{"compound": "SiF3⁻ + O dissociation channel of electron attachment to an isolated SiF3O molecule", "method": "PBE0-D3(BJ)//ωB97X-D3(BJ)", "remark": "not checked against measurements", "Eth (thermochemical, 0 K) [eV]": 2.51}
{"compound": "InGaZnO4", "space_group": "P2/m, #10", "system": "vacancy–vacancy complex (v_O–v_In), with its cations ordered, on the In site with 6 O neighbours at a mean 2.19 Å and the O site with 3 In + 1 Zn neighbours at a mean 2.12 Å, net spin 2 μB at charge +1 and 1 μB at charge 0", "method": "DD-r²SCAN + one-dimensional multiphonon theory with HSE06 coupling", "remark": "one charge is never the lowest (negative U); from an extrapolated curve; such values missed their lab check badly, and real capture can be far faster", "direct non-radiative multiphonon capture cross-section for holes at 300 K, defect initially in charge state 0 [cm²]": 2.3e-15}
{"compound": "P21/c monoclinic Hf0.5Zr0.5O2 with 6.25% La and 6.25% Al cation-site substitution and 3.12% compensating O-site vacancies", "system": "stress-free, one quasi-random Hf14Zr14La2Al2O62 cell", "method": "HSE06 on r²SCAN+rVV10 geometries", "remark": "not checked against measurements; the polar phase is strongly distorted", "top of the occupied states relative to that of the polar Pca2_1 phase, anion-aligned [eV]": -0.13, "CBO with respect to the polar Pca21 phase, aligned at the anions [eV]": 0.12}
{"compound": "unmodified copper (100)", "system": "ordered monolayer of the thiol C4H10S (R-SH → RS* + ½ H2, R = butyl), 3.94 molecules per nm², 1 per cell", "method": "r²SCAN+rVV10 on rev-vdW-DF2 geometries", "remark": "not checked against measurements", "Φ_bare [eV]": 4.66}
{"compound": "reaction Si3H8* → SiH3SiH2* + SiH3* on Ru/Si-terminated CsCl-type RuSi(110)", "method": "harmonic transition-state theory on r²SCAN+rVV10//rev-vdW-DF2", "remark": "the same calculation in rev-vdW-DF2 missed its lab check on barriers; an adsorbate has partly split; the barrier may be too low, as DFT didn't follow the whole path; it probably has a faster way to split", "log10(kf/s⁻¹) at 200 °C": -0.7, "log10(kf/s⁻¹) at 300 °C": 1.8, "log10(kf/s⁻¹) at 400 °C": 3.6}
{"compound": "cyclo[CH2CH2CH2CH2CH2CH]* → cyclo[CH2CH2CH2CH2CHCH]* + H* on W(110)", "method": "harmonic transition-state theory on r²SCAN+rVV10//rev-vdW-DF2", "remark": "the same calculation in rev-vdW-DF2 missed its lab check on barriers", "log10(kf/s⁻¹) at 200 °C": 13.0, "log10(kf/s⁻¹) at 300 °C": 13.0, "log10(kf/s⁻¹) at 400 °C": 13.0, "log10 of the reverse rate coefficient in s⁻¹ per surface site at 300 °C, for unit coverages of the reacting species": 2.3}
{"compound": "free pair of neutral nitrogen and aluminum atoms", "system": "lowest electronic state found, spin-unrestricted", "method": "scalar-relativistic r²SCAN", "⟨S²⟩ at 1.3 Å": 0.68, "⟨S²⟩ at 1.4 Å": 0.69, "⟨S²⟩ at 1.5 Å": 2.02}
{"compound": "bixbyite In2O3", "system": "H–Zn complex (H_i–Zn_In), charge +1, spin 1/2, on the In site with 6 O at a mean 2.19 Å, about C1 symmetry, nucleus: In with 6 O at 2.15 to 2.26 Å, 2.26 Å from the atom with the most spin", "method": "HSE06", "e²Qq/h of ¹¹⁵In [MHz]": 171, "ηQ": 0.30, "spin density integrated over the atom's Voronoi cell [electrons]": -0.005, "s contribution to the site's PAW-sphere spin magnetisation [electrons]": -0.003, "Np↑ − Np↓ in the atom's PAW sphere [electrons]": -0.004, "d contribution to the site's PAW-sphere spin magnetisation [electrons]": -0.001}
{"compound": "an isolated pair of neutral Zn and La atoms", "system": "lowest electronic state found, head-on collision, by centre-of-mass energy", "method": "scalar-relativistic LDA", "remark": "not checked against measurements", "classical turning point at 1 eV [angstrom]": 2.132, "classical turning point at 3 eV [angstrom]": 1.958, "classical turning point at 10 eV [angstrom]": 1.687, "classical turning point at 30 eV [angstrom]": 1.412, "classical turning point at 100 eV [angstrom]": 1.116, "classical turning point at 300 eV [angstrom]": 0.879}
{"compound": "H_O (one H on an O site) in amorphous In-Ga-Zn oxide with In:Ga:Zn = 3:1:1", "system": "charge -1, with H bonded to In at 1.84 Å, In at 1.97 Å, In at 2.38 Å, and 2.35 Å from the nearest O", "method": "r2SCAN", "remark": "a learned potential made the glass; this method's wavenumbers just missed their lab check", "highest harmonic vibrational frequency of H [1/cm]": 1426, "q_Bader(H) [e]": -0.45}
{"compound": "SiCl2 adsorbed on Ru(0001) precovered with 15.7 Si per nm²", "system": "1.02 nm² cell", "method": "rev-vdW-DF2", "remark": "the layer is metastable", "shortest adsorbate-surface Si-Si bond length [angstrom]": 2.40, "largest Cl-Si bond length inside the adsorbate [angstrom]": 2.09}
{"compound": "clean monoclinic HfO2(001) slab", "system": "surface O atom (bonded to W of the adsorbate; 2.8 Å above the adsorbate-free surface's top heavy atom) beside reacted WF6 (split into F5OW (with O from the slab, on Hf) and F (on Hf)), coverage 0.95 per nm²", "method": "HSE06 ΔSCF on r²SCAN+rVV10 geometries", "remark": "its lab check passed, but had no case like this; the surface is metastable, as it has a lower form; other products may be lower; less sure, as electrons probably drifted into a level that the hole pulls down", "BE(O 1s) relative to E_vac of the surface prior to adsorption (single-line experimental calibration) [eV]": 538.55, "XPS chemical shift of O 1s from the substrate component [eV]": 2.50}
{"compound": "N-doped Pca2₁ Hf0.5Zr0.5O2 with N substituting on 3.12% of the anion sublattice and compensating O vacancies on 1.56% of O sites", "system": "stress-free, one quasi-random Hf16Zr16O61N2 cell", "method": "PBEsol", "mean strain-clamped static permittivity, electronic plus ionic": 24.0, "low-frequency dielectric constant along [100], the long axis, at constant strain": 21.3, "ε22^S (static)": 25.7, "static k value along the polar c axis at fixed strain": 25.0}
{"compound": "gas-phase ion-pair formation e⁻ + Ru(chd)(CO) → Ru(CO)⁻ + chd⁺ + e⁻", "system": "chd: 1,3-cyclohexadiene", "method": "ωB97M-V//ωB97X-D3(BJ)", "remark": "not checked against measurements", "Eth (thermochemical, 0 K) [eV]": 9.48}
{"compound": "CH2CCHC/Ir(111)", "method": "optB88-vdW//rev-vdW-DF2", "remark": "the same calculation in rev-vdW-DF2 missed its lab check", "reaction energy of formation from gaseous CH4 and gaseous H2 [eV]": 3.73}
{"compound": "oxygen interstitial close to the amorphous SiO2/amorphous InGaZnO4 interface", "system": "0.4 Å into the amorphous InGaZnO4 from interface 2, bonded to 1 O + 1 Si at charge +1, bonded to 1 Si + 1 Zn at charge -2, Fermi level at the VBM of amorphous InGaZnO4, against O2 molecules", "method": "r2SCAN", "remark": "one site in one model; not checked against measurements", "formation energy (q = +1) [eV]": 1.18}